First-principles data

At the r2SCAN+rVV10 level, a surface W atom (bonded to 10 W, and to C of the adsorbate; level with the adsorbate-free surface's top heavy atom) beside intact adsorbed Ru(EtCp)2 on pristine tungsten (110) substrate (areal coverage of 0.88 per square nanometer) (remark: partly dissociated, with a bond stretched by over 18%) shows a shortest W–W bond length of 2.68 Å, an upper end of the W–W bond-length range of 3.17 Å and a surface–adsorbate W–C bond length of 2.39 Å.